{"formula": "lead magnesium zinc sulfide Pb2MgZnS4", "sg": "Pmm2", "xc": "SevenNet-0 (machine-learned potential)", "remark": "without LO-TO splitting", "highest-frequency Γ mode without LO–TO splitting [cm-1]": 269}
{"formula": "Sr3MnO", "sg": "Pm-3m", "xc": "vdW-DF2", "remark": "without LO-TO splitting", "highest-frequency Γ mode without LO–TO splitting [cm-1]": 211}